Computed values

compound; symmetry; theory; interband ε2 averaged over 800–2500 nm
Ta2MoRh; P4/mmm, tetragonal; r2SCAN; 37
Sc2Rh5SnSi2; P4/mbm, tetragonal; r2SCAN; 23
TiRh; Cmmm, orthorhombic; r2SCAN; 36
PdAgZn2; P2/m, monoclinic; r2SCAN; 24